Simulation summary

When Ta–O bond cleavage in TaO(OH)2-OTaO(OH)2 (Ta2O5 cluster model) by two HF molecules in aqueous solution (extra explicit H2O: 3, etchant: 1 mol/L, preassociated, pathway: metal binds incoming ligand first) is calculated with PBE0-D3(BJ)/SMD//B3LYP-D4 (remark: this method missed its lab check; no saddle was found, so a constrained structure stands in for it; includes the metal's uptake of water; the metal may hold too few waters; forms with a further bridge, which can be much lower, were left out), the Gibbs energy of the fourth transition state relative to the separated reactants (Ta-O breaks, 25 °C) is -79.7 kJ/mol.
We ran CCSD(T) with measured sublimation enthalpies and rev-vdW-DF2's formation energy of the solid on the reaction MoH2Cp2(g) + 4 Si2Cl6(g) → MoSi2(s) + 6 SiCl4(g) + 14/3 C2H2(g) + 2/3 CH4(g) and found that its reaction enthalpy at 298 K is 5.33 eV.
When acid hydrolysis of the Si–Ge bond in the SiGe cluster model SiH(GeH3)(OH)-GeH3 by aqueous H3O⁺ (explicit solvation by 3 extra waters, 1 molar etchant, direct channel, not via an adduct) is calculated with r²SCAN-D4/SMD//B3LYP-D4 (remark: this method missed its lab check; probably too high, as the hydronium must stay beside the bond), the Gibbs energy of the reactant complex relative to the separated reactants (25 °C) is 25.8 kJ/mol, the Gibbs energy of the first transition state relative to the separated reactants (Si-O forms, Si-Ge breaks and H transfer, 25 °C) is 132.7 kJ/mol, the Gibbs energy of the intermediate relative to the separated reactants (with the bond broken and a new group on the center, 25 °C) is 109.2 kJ/mol and the Gibbs energy of the product complex relative to the separated reactants (25 °C) is -36.2 kJ/mol.
When the N_O–W_In center in InGaZnO4 (IGZO) (space group P2/m) (Ga and Zn ordered in rows, charge +1, spin 1/2, on the In site with 6 O at a mean 2.19 Å and the O site with 1 Ga and 3 In at a mean 2.15 Å, about Cs symmetry) is calculated with HSE06 (remark: sensitive to the k-mesh), the net spin on all the Ga atoms is 0.00 electrons, the net spin on all the In atoms is 0.04 electrons, the net spin on all the N atoms is -0.04 electrons, the net spin on all the O atoms is 0.20 electrons, the net spin on all the W atoms is 0.79 electrons and the net spin on all the Zn atoms is 0.01 electrons.
We ran HSE06 ΔSCF on r²SCAN+rVV10 geometries on a C atom (in a molecule with no bond to the surface; bonded to 2 H, N and C; one of 4 alike) of intact adsorbed Zr(NEtMe)4 on low-cristobalite SiO2 (101) facet carrying trimethylsilyloxy groups at 2.4/nm² and OH at 2.4/nm² (at a coverage of 0.61/nm²) (remark: not checked against measurements; one of several forms of this termination) and found that its core-level C 1s binding-energy shift (relative to C bonded to 2 H, N and C in gaseous Zr(NEtMe)4) is -0.60 eV.
When the surface reaction CH4_ads → CH3_ads + H_ads on RuAl(110), Al/Ru termination is calculated with harmonic transition-state theory on optB88-vdW//rev-vdW-DF2 (remark: the same calculation in rev-vdW-DF2 missed its lab check on barriers), the log10 of the forward rate constant in s⁻¹ (200 °C) is 5.7, the log10 of the forward rate constant in s⁻¹ (300 °C) is 6.7, the log10 of the forward rate constant in s⁻¹ (400 °C) is 7.5, the log10 of the backward rate constant in s⁻¹ (300 °C, per site at unit coverages) is 7.6 and the log10 of the reaction probability per collision from the gas (300 °C) is -4.6.
When dissolved Re in IrSi (space group Pnma) (rich limits set by the pure elements or spontaneous vacancies, ignoring other compounds) is calculated with r2SCAN (remark: this method missed its lab check), the equilibrium activation energy of diffusion by Ir vacancies, from its most stable site (Ir-rich) is 4.77 eV and the equilibrium activation energy of diffusion by Ir vacancies, from its most stable site (Si-rich) is 3.31 eV.
We ran DD-PBE0 on r²SCAN geometries on an extra Co atom in densified amorphous SiO2 (charge +3, Fermi level at mid-gap, mean over cells' lowest sites) (remark: not checked against measurements; the glass is a bond-switching model; charge or spin leaves the guest in some cells; an electronic state is unsure) and found that its solution energy (against a free Co atom) is 3.06 eV.
We ran RPBE//rev-vdW-DF2 on the dissociation of adsorbed WOCl4 into adsorbed WOCl3 and Cl on I-covered, Si-terminated tetragonal WSi2(112) (5.6 I nm⁻²) (surface cell area 1.24 nm²) (remark: the layer has a lower arrangement that the search missed; the barrier may be too high, as the path starts above the reactants' lowest state; the saddle has no imaginary mode on a rigid slab; the surface itself rearranges; the layer rearranges into a higher form than its reference, and a lower one may exist; may include a further rebuilding of the surface; any barrier to entering the layer is left out) and found that its energy of the transition state relative to the gas-phase reactant is 2.22 eV.
We ran r2SCAN on Ge_Sb in Al8SbAs7 (space group F-43m) (atomically ordered alloy) and found that its unpaired electrons (charge 0) is 1, its unpaired electrons (charge -1) is 0.0 and its local moment on the Ge atom (charge 0, in its PAW sphere) is 0.14 μB.
We ran PBEsol ΔSCF on r²SCAN+rVV10 geometries on an O atom (bonded to 3 Pt of the surface) of the adsorbed product of the step OH* → O* + H* (earlier: OH is adsorbed alone) on clean Pt(111) surface (at a coverage of 0.94/nm²) (remark: not checked against measurements; the program warned about the relaxation's electronic state; the product may have lower forms) and found that its core-level O 1s binding-energy shift (relative to O bonded to 2 H in gaseous H2O, after adding the adsorbate-free surface's work function) is -3.79 eV.
We ran r²SCAN+rVV10 on one Zr atom on free-standing monolayer h-BN with a four-atom hole (one N and its three neighbours) whose 6 rim atoms each carry one H (at the transition state for passing through) and found that its distance from the sheet's mid-plane is 0.11 Å, its Bader charge of Zr is 0.61 e, its Hirshfeld moment of Zr is 1.51 μB, its net spin moment is 2 μB, its shortest Zr-H distance is 2.22 Å and its shortest Zr-N distance is 2.33 Å.